First-principles data

When Sn substituting for Al (site 4 of 4) in Ga4Al4AsSb7 in Cm (1 in 12) is calculated with LAK (remark: doubtful: it includes the strain energy of another functional's geometry), the energy of substitution is 1.14 eV.
We ran HSE06 on Ca substituting for Mo (Ca_Mo) in trigonal MoP in P3m1, trigonal (1 in 18) (remark: doubtful: it includes the strain energy of another functional's geometry) and found that its energy of substitution is 2.06 eV.
We ran PBEsol on P substituting for Si (P_Si) (site 2 of 4) in tetragonal CSi₇ in P4̄m2, tetragonal (1 in 28) and found that its energy of substitution is 0.53 eV.
We ran r2SCAN+rVV10 on Mg substituting for Au in CaYAuSeTe2 in Cmcm (1 in 6) and found that its energy of substitution is -0.90 eV.
When Tl substituting for In (Tl_In) in rhombohedral Sr₃InCrO₆ in R3̄c, rhombohedral (1 in 4) is calculated with r2SCAN+rVV10 (remark: not the ground state), the energy of substitution is 2.50 eV.
We ran r2SCAN+rVV10 on Y substituting for Ti in 1T-TiS2 in P-3m1 (1 in 9) and found that its energy of substitution is 0.02 eV.
We ran AM05 on Cu substituting for Al (6-fold site) in delta-Al3Ni2 in P-3m1 (1 in 18) (remark: doubtful: it includes the strain energy of another functional's geometry) and found that its energy of substitution is 1.53 eV.
We ran PBEsol on Pd substituting for Nb (Pd_Nb) in cubic Nb₃Sn (1 in 24) and found that its energy of substitution is -0.72 eV.
When Se substituting for N (Se_N) (site 1 of 4) in monoclinic Hf₃N₂O₃ in Cm, monoclinic (1 in 8) is calculated with r2SCAN (remark: doubtful: two programs disagree under PBEsol), the energy of substitution is 3.83 eV.
When Co substituting for Nb (Co_Nb) in hexagonal Nb₃S₄ in P6₃/m, hexagonal (1 in 12) is calculated with HSE06 (remark: doubtful: it includes the strain energy of another functional's geometry), the energy of substitution is 1.57 eV.
When Sb substituting for Mg (Sb_Mg) in double perovskite Ba₂MgMoO₆ (1 in 4) is calculated with BLYP (remark: doubtful: it includes the strain energy of another functional's geometry), the energy of substitution is 7.97 eV.
When Si substituting for P (site 2 of 3) in In5GaP6 in P1 (1 in 18) is calculated with LDA (remark: doubtful: it includes the strain energy of another functional's geometry), the energy of substitution is 1.62 eV.
We ran r2SCAN+D3(BJ) on Pb substituting for Ti (Pb_Ti) in orthorhombic ordered TiW₀.₅Mo₀.₅Se₄ in Imm2, orthorhombic (1 in 4) and found that its energy of substitution is 4.84 eV.
When Sc substituting for Nb (6-fold site) in NbSeO5 in P1 (1 in 4) is calculated with OFR2 (remark: doubtful: it includes the strain energy of another functional's geometry), the energy of substitution is 0.41 eV.
When P substituting for N (P_N) (site 1 of 6) in trigonal Sc₄InAlN₆ in P3m1, trigonal (1 in 24) is calculated with PBEsol, the energy of substitution is 3.72 eV.
We ran r2SCAN+SOC on Pb substituting for Ti (Pb_Ti) in tetragonal Ti₂Te in I4/mmm, tetragonal (1 in 18) (remark: doubtful: it includes the strain energy of another functional's geometry) and found that its energy of substitution is 2.16 eV.
We ran r2SCAN on Zn substituting for Pt (Zn_Pt) (site 2 of 3) in tetragonal Pt₃Al in P4/mbm, tetragonal (1 in 24) and found that its energy of substitution is -0.48 eV.
We ran LDA on Fe substituting for Ge (Fe_Ge) in tetragonal ZrGeO₄ in I4₁/a, tetragonal (1 in 8) (remark: doubtful: it includes the strain energy of another functional's geometry) and found that its energy of substitution is 2.47 eV.
We ran PBEsol on In substituting for Pb (In_Pb) in trigonal PbSn₂S₃ in P3̄m1, trigonal (1 in 4) (remark: doubtful) and found that its energy of substitution is 0.38 eV.
We ran PBEsol on C substituting for N (C_N) (next to 2 Nb and 4 Ta) in monoclinic TaNb₂N₃ in P2₁/m, monoclinic (1 in 12) and found that its energy of substitution is 1.25 eV.
We ran HSE06 on Cd substituting for Pd (Cd_Pd) in tetragonal La₂Ir₃PdAl₄ in P4̄m2, tetragonal (1 in 4) and found that its energy of substitution is 2.44 eV.
When N substituting for O (N_O) (site 2 of 8) in monoclinic ordered Hf₀.₇₅Zr₀.₂₅O₂ in Pm, monoclinic (1 in 16) is calculated with r2SCAN+rVV10, the energy of substitution is 5.15 eV.
We ran LDA on Bi substituting for Se (Bi_Se) (site 2 of 3) in monoclinic Ga₂Se₃ (1 in 30) (remark: doubtful: it includes the strain energy of another functional's geometry) and found that its energy of substitution is 1.76 eV.
When Na substituting for Hf (Na_Hf) in tetragonal Co₂HfSi₂ in I4/mmm, tetragonal (1 in 5) is calculated with PET-OMAD-S (machine-learned potential), the energy of substitution is 2.89 eV.